Calculated properties

At the DFT-r2SCAN level, Tl2Te3O7 in P-1 shows an ε(0) of 19.8.

At the r2SCAN+rVV10 level, Sn2Te3 in C2/m shows a G of 7.5 GPa and a Young's modulus of elasticity of 19.2 GPa.

According to DFT-r2SCAN, the (100) surface of NiPdSn4 in P4/mmm (no spin) has a WF of 4.44 eV.

At the phonons at Γ and the response to a field (r2SCAN) level, Mg2GeSiN4 in Pc, no. 7 (temperature: 600, bands: hse06, carriers: electrons, doping: 19) shows a zero-frequency dielectric constant ε(0) given to AMSET of 8.5 and an effective polar phonon frequency in energy units of 97 meV.